DFT results

Calculations on a surface Cu atom (bonded to 9 Cu, and to C of the adsorbate; 0.1 Å above the adsorbate-free surface's top heavy atom; one of 6 alike) beside the adsorbed product of the step AlMe2* → AlMe* + Me* (earlier: AlMe3 monomer dissociates at its bond to Me) on clean Cu(111) surface (at a coverage of 1.14/nm²) with RPBE ΔSCF on r2SCAN+rVV10 geometries (remark: its lab check passed, but had no case like this; the product may have lower forms) yield a Cu 2p3/2 binding energy (referenced to the Fermi level, calibrated to one measured line) of 932.62 eV and a XPS chemical shift of Cu 2p3/2 from the substrate component of -0.19 eV.